Computed values

We ran r²SCAN on tantalum gold germanide (Ta2Au2Ge) (P4/mbm, tetragonal) (remark: the magnetic order is undecided) and found that its net magnetic moment is 0.00 μB/atom. We ran r2SCAN+U on titanium technetium oxide (TiTcO4) (I41md, tetragonal) and found that its net magnetic moment is 0.00 μB/atom. We ran r²SCAN on copper magnesium gallium sulfide (CuMg2GaS4) (I-42m, tetragonal) and found that its net magnetic moment is 0.00 μB/atom. We ran r2SCAN+rVV10 on zinc phosphorus trisulfide (C2/m, monoclinic) and found that its net magnetic moment is 0.00 μB/atom. When FeN2 (Pa-3) is calculated with r²SCAN, the net magnetic moment is 0.60 μB/atom. When strontium titanium oxide (SrTi3O4) (Ama2, orthorhombic) is calculated with r2SCAN+U, the net magnetic moment is 0.00 μB/atom. When OSe4SnSr3 (Immm, orthorhombic) is calculated with r²SCAN, the net magnetic moment is 0.00 μB/atom. We ran r²SCAN on barium cadmium antimonide (BaCdSb2) (P42/mmc, tetragonal) and found that its net magnetic moment is 0.00 μB/atom. We ran r2SCAN+rVV10 on tin oxide (Sn2O) (P42/mcm, tetragonal) and found that its net magnetic moment is 0.00 μB/atom. We ran r2SCAN+U on Fe2Ga2VO8 (Cm) and found that its net magnetic moment is 0.00 μB/atom. We ran r2SCAN+rVV10 on zirconium niobium oxide (ZrNb2O7) (Pmmm, orthorhombic) and found that its net magnetic moment is 0.00 μB/atom. We ran r2SCAN+U on Fe3InGaO6 (P1) and found that its net magnetic moment is 0.00 μB/atom. When Sr3Ca2O5 (P63/mmc) is calculated with r²SCAN, the net magnetic moment is 0.00 μB/atom. When Ti7Mn8Sn5 intermetallic (Cmcm, orthorhombic) is calculated with r²SCAN, the net magnetic moment is 0.11 μB/atom. We ran r2SCAN+rVV10 on Cl2FGa (Immm, orthorhombic) and found that its net magnetic moment is 0.00 μB/atom. When Ge2Bi5 (P2/m) is calculated with r2SCAN+rVV10, the net magnetic moment is 0.00 μB/atom. We ran r²SCAN on MgF2 (I-42d) and found that its net magnetic moment is 0.00 μB/atom. When zinc indium oxide (Zn2InO4) (P-1, triclinic) is calculated with r²SCAN, the net magnetic moment is 0.00 μB/atom. We ran r²SCAN on tin silicide (Sn3Si) (I-42d, tetragonal) and found that its net magnetic moment is 0.00 μB/atom. When Y2ZrCo2 (P4/mbm) is calculated with PBEsol, the net magnetic moment is 0.00 μB/atom. We ran r²SCAN on ThCoSn (P4/nmm) and found that its net magnetic moment is 0.42 μB/atom. We ran SCAN on sodium metasilicate (Cmc21, orthorhombic) and found that its net magnetic moment is 0.00 μB/atom. When Ba9B60O20 (C2) is calculated with r²SCAN, the net magnetic moment is 0.00 μB/atom. We ran r2SCANh on Li31Mg7Mn6N26 (P1) (remark: the magnetic order is undecided) and found that its net magnetic moment is 0.13 μB/atom. When La2V2Ge3 (P2/m) is calculated with r²SCAN, the net magnetic moment is 0.00 μB/atom. When BVO (C2/c, monoclinic) is calculated with r²SCAN, the net magnetic moment is 0.00 μB/atom. When magnesium manganese nitride (Mg3Mn2N4) (Pnma, orthorhombic) is calculated with r²SCAN, the net magnetic moment is 0.00 μB/atom. When neodymium copper ruthenium oxide (Nd2CuRuO6) (P21/c, monoclinic) is calculated with r²SCAN (remark: 4f moments left out), the net magnetic moment is 0.30 μB/atom. We ran r2SCAN+rVV10 on CSb7 (C2/m, monoclinic) and found that its net magnetic moment is 0.00 μB/atom. When strontium ruthenium sulfide (SrRu2S5) (Pca21, orthorhombic) is calculated with r²SCAN, the net magnetic moment is 0.00 μB/atom. We ran r²SCAN on PtHg3 (Cmmm) and found that its net magnetic moment is 0.00 μB/atom. We ran r²SCAN on AgBI4 (Cmcm, orthorhombic) and found that its net magnetic moment is 0.00 μB/atom.